Simulation summary

PBEsol gives the perovskite modification of CaHfO3 ((001) film, biaxial ε∥ = 0%, SG Pnma, pc axes a ≤ b) (remark: the same calculation in PBEsol on the r2SCAN+rVV10 structure missed its lab check; functionals give different space groups) an optical permittivity along a of 4.46, an optical permittivity along b of 4.39 and an optical permittivity along c of 4.46.

r2SCAN predicts that an O atom (bonded to 2 Ga at 1.77 to 1.78 Å) in non-crystalline Ga2O3 (defect-free, melt-quenched sample 4) (remark: such values missed their lab check; a learned potential made the glass) has a quadrupole coupling C_Q of ¹⁷O of -5.44 MHz and a field-gradient asymmetry η of 0.83.